Simulation summary

compound & space group & experiment & functional & result \\
\hline
Rh$_7$As$_5$Se$_{11}$ & R3, No. 146 & - & r²SCAN & crystal density 7.62 g/cm^3; energy above the convex hull of competing phases 2 meV per atom; crystal binding energy relative to isolated atoms 4.07 eV per atom \\
ScW$_2$C$_3$ & P6$_3$/mmc, No. 194 & - & GGA-PBEsol & crystal density 11.36 g/cm^3; energy above the convex hull of competing phases 235 meV per atom; total density of states (TDOS) at E$_F$ 0.42 per eV per atom \\
LuB$_3$O$_6$ & Ibam, No. 72 & - & r²SCAN & crystal density 5.29 g/cm^3; energy above the convex hull of competing phases 23 meV per atom; crystal binding energy relative to isolated atoms 6.89 eV per atom \\
KNiO2 & C2/m & - & r2SCAN+U & crystal density 3.14 g/cm^3; energy above the convex hull of competing phases 14 meV per atom \\
ZnIn4ON4 & Cmc21 & - & r2SCAN+rVV10 & crystal density 6.73 g/cm^3; energy above the convex hull of competing phases 26 meV per atom; crystal binding energy relative to isolated atoms 3.86 eV per atom \\
Mg$_3$MnO$_4$ & R-3m, No. 166 & - & r2SCAN+U & crystal density 4.10 g/cm^3; energy above the convex hull of competing phases 13 meV per atom \\
titanium(II) bromide (TiBr$_2$) & P6$_3$/mmc, No. 194 & TiBr2 (CdI2 type, P-3m1): density = 4.66 g/cm³ (X-ray diffraction) & r2SCAN+D4 & crystal density 4.74 g/cm^3; energy above the convex hull of competing phases 50 meV per atom \\
ZnInNS & Pmn2$_1$, No. 31 & - & r2SCAN+rVV10 & crystal density 5.45 g/cm^3; energy above the convex hull of competing phases 35 meV per atom \\
Ba3La2Ge2S4 & R-3m & - & r2SCAN+rVV10 & crystal density 5.08 g/cm^3; energy above the convex hull of competing phases 22 meV per atom; crystal binding energy relative to isolated atoms 5.21 eV per atom; total density of states (TDOS) at E$_F$ 0.28 per eV per atom \\
Fe4CoNi & P3m1 & - & r²SCAN & crystal density 8.18 g/cm^3; energy above the convex hull of competing phases 28 meV per atom; crystal binding energy relative to isolated atoms 4.77 eV per atom; total density of states (TDOS) at E$_F$ 0.74 per eV per atom \\
ordered Hf$_{0.5}$Ti$_{0.5}$N & P6$_3$/mmc, No. 194 & - & r²SCAN & crystal density 9.91 g/cm^3; energy above the convex hull of competing phases 53 meV per atom; crystal binding energy relative to isolated atoms 7.03 eV per atom; total density of states (TDOS) at E$_F$ 0.27 per eV per atom \\
LaNiSb$_2$ & P4/nmm, No. 129 & - & r²SCAN & crystal density 7.43 g/cm^3; energy above the convex hull of competing phases 43 meV per atom; crystal binding energy relative to isolated atoms 4.27 eV per atom; total density of states (TDOS) at E$_F$ 0.66 per eV per atom \\
CsCuVO$_4$ & Pna2$_1$, No. 33 & - & r2SCAN+U & crystal density 4.10 g/cm^3; energy above the convex hull of competing phases 57 meV per atom \\
RuAl$_2$ & P6$_2$22, No. 180 & RuAl2 (Fddd): density = 6.206 g/cm³ (X-ray) & r²SCAN & crystal density 6.23 g/cm^3; crystal binding energy relative to isolated atoms 5.24 eV per atom \\
CsPrCdS$_3$ & Cmcm, No. 63 & - & r2SCAN+rVV10 & crystal density 4.46 g/cm^3 \\
Hf$_2$Zr$_2$C$_3$Cl$_2$ & R-3m, No. 166 & - & r2SCAN+D4 & crystal density 7.59 g/cm^3; energy above the convex hull of competing phases 22 meV per atom; total density of states (TDOS) at E$_F$ 0.17 per eV per atom \\